* AlBN2 (space group Cm), +1% biaxial strain in the (001) plane: GGA-PBE frequency of the lowest Γ-point optical mode (negative values denote imaginary frequencies) 111.9 cm^-1, direction-averaged optical dielectric constant 5.130, direction-averaged n(0) 2.265
* GeSi5N8 (space group Pm), under uniaxial strain of +1% in the [010] direction: PET-OMAD-S (machine-learned potential) strain energy 1.417 meV/atom, uniaxial stress (+ tensile, − compressive) 4.211 GPa
* theta-Al2O3 (space group C2/m), +2% biaxial strain in the (001) plane: GGA-PBEsol strain energy 8.816 meV/atom, average in-plane normal stress (+ tensile, − compressive) 7.683 GPa
* Sc2BN3 (space group P6_3mc): DFT-LDA (remark: doubtful: it includes the strain energy of another functional's geometry) formation enthalpy -1.33 eV/atom
* MnZrO3 (space group R3c), -2% biaxial strain in the (0001) plane: GGA-PBE largest local magnetic moment (spin contribution) 4.305 Bohr magnetons, strain energy 8.954 meV/atom, average in-plane normal stress (+ tensile, − compressive) -5.550 GPa
* Pb2ZrHfO6 (space group P4mm): GGA-PBEsol volume 14.2 Å^3/atom
* cristobalite-type BAsO4 (space group I-4), +1.5% biaxial strain in the (110) plane: GGA-PBEsol a 4.535 Å, lattice constant c 6.915 Å, density ρ 3.498 g/cm3, avg. NN distance r_NN 1.515 Å, distance from oxygen to the closest atom in its first coordination shell 1.476 Å, maximum first-shell bond length around oxygen 1.476 Å; vs observed: unstrained BAsO4 (H0_7, I-4): a = 4.468, c = 6.81 Å; unstrained BAsO4 (tetragonal, I-4): density = 3.64 g/cm³ (298 K)
* Sn3Si3C4Ge2 (space group P3m1): PET-MAD-S 1.6 (machine-learned potential) volume 16.3 Å^3/atom